When a neutral C vacancy (site 7 of 7) in Ta4Nb2TiC7 [Cm] (42-atom cell, from the pure elements) is calculated with optB88-vdW (remark: doubtful: it includes the strain energy of another functional's geometry), the ΔEf is 0.78 eV.

We ran r²SCAN+rVV10 on a neutral Cu-on-Si antisite defect (CuSi) (next to 2 Cu, 4 Hf, 1 Si and 2 Ti) in hafnium titanium copper silicide Hf2TiCu4Si4 [C2/m] (33-atom cell, from the pure elements) (remark: doubtful: it includes the strain energy of another functional's geometry) and found that its ΔEf is 0.96 eV.

We ran r²SCAN+D3(BJ) on a neutral Ga vacancy (site 6 of 6) in Ga6PSb5 [P3m1] (36-atom cell, from the pure elements) (remark: doubtful) and found that its ΔEf is 2.10 eV.

We ran DFT-PBEsol on a neutral interstitial B atom (B_i) in ytterbium nickel germanide YbNi2Ge2 [I4/mmm] (25-atom cell, from the pure elements) and found that its ΔEf is 1.41 eV.

When a neutral Pd vacancy (VPd) (site 2 of 2) in intermetallic Sc5Pd4Zn [P4/mmm] (40-atom cell, from the pure elements) is calculated with DFT-r2SCAN, the ΔEf is 2.39 eV.

We ran mBEEF on a neutral Bi-on-Ni antisite defect (BiNi) in intermetallic AuNiBi2 [P-3m1] (36-atom cell, from the pure elements) (remark: doubtful: it includes the strain energy of another functional's geometry) and found that its ΔEf is 1.45 eV.

When a neutral Mg-on-Hf antisite in Mg3Hf2TaN6 [C2/m] (36-atom cell, from the pure elements) is calculated with DFT-HSE06 (remark: doubtful: it includes the strain energy of another functional's geometry), the ΔEf is 0.98 eV.

We ran MACE-MPA-0 (machine-learned potential) on a neutral O vacancy (VO) (site 1 of 3) in hafnium tin oxide HfSn3O8 [Immm] (24-atom cell, from the pure elements) and found that its ΔEf is 4.39 eV.

We ran DFT-r2SCAN on a neutral Rh vacancy (VRh) in intermetallic Sr3Rh2Cu [R-3c] (24-atom cell, from the pure elements) and found that its ΔEf is 0.75 eV.

We ran DFT-PBEsol on a neutral In-on-La antisite defect (InLa) in intermetallic La2Zn3InAl4 [P-4m2] (30-atom cell, from the pure elements) and found that its ΔEf is 3.33 eV.

We ran DFT (LDA) on a neutral O vacancy (VO) (site 4 of 4) in HZn2BO4 [P2_1] (32-atom cell, from the pure elements) (remark: doubtful: it includes the strain energy of another functional's geometry) and found that its ΔEf is 5.50 eV.

When a neutral S vacancy (VS) (next to 3 Ta) in tantalum tungsten sulfide TaWS4 [P-6m2] (24-atom cell, from the pure elements) is calculated with optB88-vdW, the ΔEf is 3.40 eV.

We ran DFT-r2SCAN on a neutral Ti vacancy (VTi) (next to 6 Rh and 8 Ti) in intermetallic Ti2Rh [Cmcm] (36-atom cell, Ti-rich) and found that its ΔEf is 2.54 eV.

We ran BEEF-vdW on a neutral Nb vacancy (VNb) (site 1 of 2) in NbTaAsP [Cc] (32-atom cell, from the pure elements) and found that its ΔEf is 3.81 eV.

We ran DFT-HSE06 on a neutral V vacancy (site 1 of 5) in V12CuGe3 [Pmmm] (32-atom cell, from the pure elements) (remark: doubtful: it includes the strain energy of another functional's geometry) and found that its ΔEf is 1.97 eV.

We ran DFT-HSE06 on a neutral native Sn interstitial (Sn_i) in intermetallic Ba2LaPd4Sn3 [P-4m2] (30-atom cell, from the pure elements) (remark: doubtful: it includes the strain energy of another functional's geometry) and found that its ΔEf is 1.00 eV.

We ran DFT-PBEsol on a neutral P vacancy (VP) in titanium phosphide Ti5P3 [P6_3/mcm] (32-atom cell, P-rich) and found that its ΔEf is 4.31 eV.

We ran r²SCAN+rVV10 on a neutral Si-on-Sn antisite defect (SiSn) in SnCdSiO5 [C2/c] (48-atom cell, from the pure elements) and found that its ΔEf is -2.30 eV.

When a neutral Nb vacancy (VNb) (site 3 of 5) in intermetallic Nb14WZn [P4/mmm] (32-atom cell, from the pure elements) is calculated with DFT-r2SCAN, the ΔEf is 2.22 eV.

When a neutral Zr-on-Sc antisite in ScHf3Zr2 [P-62m] (48-atom cell, from the pure elements) is calculated with DFT-PBEsol, the ΔEf is 0.11 eV.

When a neutral Lu-on-Y antisite in YLu2TaO7 [Cmcm] (44-atom cell, from the pure elements) is calculated with DFT-HSE06 (remark: doubtful: it includes the strain energy of another functional's geometry), the ΔEf is 0.42 eV.

When a neutral Hg vacancy (VHg) (site 3 of 3) in cadmium mercury telluride Cd4Hg3Te7 [P1] (28-atom cell, from the pure elements) is calculated with vdW-DF2, the ΔEf is 1.14 eV.

When a neutral O vacancy (VO) (next to 1 Al) in magnesium lutetium aluminum oxide MgLuAlO4 [R3m] (28-atom cell, from the pure elements) is calculated with DFT-r2SCAN, the ΔEf is 7.06 eV.

We ran DFT-HSE06 on a neutral As vacancy (VAs) (site 4 of 8) in ordered In0.875Al0.125As [R3m] (48-atom cell, from the pure elements) (remark: doubtful: it includes the strain energy of another functional's geometry) and found that its ΔEf is 3.03 eV.